r2SCAN gives AlIn2N2As (P3m1, No. 156) a lattice constant a of 3.649 Å, a lattice constant c of 18.19 Å, a density of 5.690 g/cm³ and a mean distance to the nearest neighbour of 2.117 Å.

PBEsol predicts that indium sesquitelluride (In2Te3) (I4_1md, No. 109) has a lattice constant a of 8.043 Å, a lattice constant c of 12.56 Å, a density of 5.005 g/cm³ and a mean distance to the nearest neighbour of 2.761 Å. When In2Te3 (fcc, F-43m) is measured, the density is 5.78 g/cm³.

r2SCAN gives TaTi2ZrGe2 (P4mm, No. 99) a lattice constant a of 3.722 Å, a lattice constant c of 7.391 Å, a density of 8.322 g/cm³ and a mean distance to the nearest neighbour of 2.681 Å.

r2SCAN predicts that Ru2HfB2 (I4/mmm, No. 139) (at 4 GPa) has a lattice constant a of 3.713 Å, a lattice constant c of 8.590 Å, a density of 11.28 g/cm³, a mean distance to the nearest neighbour of 2.186 Å, a shortest distance from Hf to its first shell of neighbours of 2.784 Å and a longest distance from Hf to its first shell of neighbours of 2.839 Å.

HSE06 gives PtZnLa2O6 (R-3, No. 148) a lattice constant a of 5.697 Å, a lattice constant c of 13.31 Å, a density of 8.449 g/cm³ and a mean distance to the nearest neighbour of 2.085 Å.

r2SCAN predicts that Mo2Ti2N3 (I4/mmm, No. 139) has a lattice constant a of 4.230 Å, a lattice constant c of 8.358 Å, a density of 7.321 g/cm³ and a mean distance to the nearest neighbour of 2.091 Å.

PBEsol predicts that WNbO4 (P-42_1m, No. 113) has a lattice constant a of 4.924 Å, a lattice constant c of 5.630 Å, a density of 8.291 g/cm³ and a mean distance to the nearest neighbour of 1.992 Å.

r2SCAN predicts that RuWV4 (Cmmm, No. 65) (-1% biaxial strain in the (001) plane) has a lattice constant a of 4.203 Å, a lattice constant b of 8.951 Å, a lattice constant c of 4.287 Å, a density of 10.06 g/cm³, a mean distance to the nearest neighbour of 2.573 Å and a shortest distance from W to its first shell of neighbours of 2.585 Å.

r2SCAN predicts that B-type Sc2O3 (C2/m) has a lattice constant a of 13.24 Å, a lattice constant b of 3.192 Å, a lattice constant c of 7.995 Å, a density of 4.136 g/cm³, a mean distance to the nearest neighbour of 2.072 Å and a β of the conventional cell of 100.6 °. Experimentally, Sc2O3 (C2/m) has a density of 4.163 g/cm³ (monoclinic).

HSE06 predicts that cubic barium difluoride has a lattice constant a of 6.207 Å, a density of 4.869 g/cm³, a mean distance to the nearest neighbour of 2.688 Å and a mean distance from Ba to its 8 nearest neighbours of 2.688 Å. When it is measured, a = 6.19 Å and the density is 4.89 g/cm³ (fluorite, single crystal).

HSE06 predicts that MoKCs2BrF5 (I4mm, No. 107) (+1.5% biaxial strain in the (001) plane) has a lattice constant a of 6.805 Å, a lattice constant c of 10.70 Å, a density of 3.860 g/cm³, a mean distance to the nearest neighbour of 2.373 Å, a shortest distance from Cs to its first shell of neighbours of 3.038 Å and a longest distance from Cs to its first shell of neighbours of 3.038 Å.

r2SCAN predicts that Ru2AlSi (Fm-3m) has a lattice constant a of 5.869 Å, a density of 8.451 g/cm³ and a mean distance to the nearest neighbour of 2.541 Å.

r2SCAN predicts that Mg4CsPAs2 (P4/mmm, No. 123) has a lattice constant a of 4.434 Å, a lattice constant c of 10.73 Å, a density of 3.236 g/cm³, a mean distance to the nearest neighbour of 2.781 Å, a shortest distance from Cs to its first shell of neighbours of 3.944 Å and a longest distance from Cs to its first shell of neighbours of 4.434 Å.

r²SCAN+D3(BJ) predicts that InGaSTe (P-3m1) has a lattice constant a of 3.949 Å, a lattice constant c of 16.63 Å, a density of 5.088 g/cm³ and a mean distance to the nearest neighbour of 2.569 Å.

PBEsol gives hcp elemental magnesium a lattice constant a of 3.169 Å, a lattice constant c of 5.171 Å, a density of 1.795 g/cm³, a mean distance to the nearest neighbour of 3.167 Å and a mean distance from Mg to its 12 nearest neighbours of 3.168 Å. In the lab, it shows a = 3.21, c = 5.21 Å (hcp, 298 K) and a density of 1.74 g/cm³ (HCP, 298 K).

r2SCAN gives B3P2Sb (P3m1, No. 156) a lattice constant a of 3.383 Å, a lattice constant c of 8.321 Å, a density of 4.353 g/cm³, a mean distance to the nearest neighbour of 1.994 Å, a shortest distance from P to its first shell of neighbours of 1.919 Å and a longest distance from P to its first shell of neighbours of 2.053 Å.

r2SCAN predicts that Al3PSb2 (I-4m2, No. 119) (at 1.5 GPa) has a lattice constant a of 4.173 Å, a lattice constant c of 17.68 Å, a density of 3.835 g/cm³, a mean distance to the nearest neighbour of 2.526 Å, a shortest distance from P to its first shell of neighbours of 2.433 Å and a longest distance from P to its first shell of neighbours of 2.433 Å.

r2SCAN predicts that Ga2PSb (Cm, No. 8) has a lattice constant a of 13.53 Å, a lattice constant b of 4.092 Å, a lattice constant c of 7.103 Å, a density of 5.012 g/cm³, a mean distance to the nearest neighbour of 2.436 Å and a β of the conventional cell of 100.0 °.

r2SCAN predicts that PdRuSi (P4/nmm, No. 129) has a lattice constant a of 3.912 Å, a density of 8.823 g/cm³, a mean distance to the nearest neighbour of 2.329 Å and a mean distance from Ru to its 8 nearest neighbours of 2.567 Å.

r2SCAN predicts that Ti3NiPd2Ge3 (Amm2) (+1.5% uniaxial strain along [100]) has a lattice constant a of 3.782 Å, a lattice constant b of 11.26 Å, a lattice constant c of 6.339 Å, a density of 7.788 g/cm³, a mean distance to the nearest neighbour of 2.479 Å and a shortest distance from Pd to its first shell of neighbours of 2.472 Å.

r2SCAN predicts that Zn2SnGeN4 (I-4) (+0.5% uniaxial strain along [001]) has a lattice constant a of 4.638 Å, a lattice constant c of 9.212 Å, a density of 6.338 g/cm³, a mean distance to the nearest neighbour of 1.939 Å, a shortest distance from Zn to its first shell of neighbours of 2.036 Å and a longest distance from Zn to its first shell of neighbours of 2.058 Å.

r2SCAN predicts that Pd2PtHf (I4/mmm, No. 139) has a lattice constant a of 3.974 Å, a lattice constant c of 8.108 Å, a density of 15.21 g/cm³ and a mean distance to the nearest neighbour of 2.810 Å.

PBEsol predicts that KO8 (F222) (remark: doubtful) has a lattice constant a of 7.135 Å.

HSE06 predicts that Cd5S4Se (Cm, No. 8) (+3% uniaxial strain along [010]) has a lattice constant a of 13.88 Å, a lattice constant b of 4.324 Å, a lattice constant c of 10.22 Å, a density of 4.847 g/cm³, a mean distance to the nearest neighbour of 2.562 Å and a shortest distance from S to its first shell of neighbours of 2.549 Å.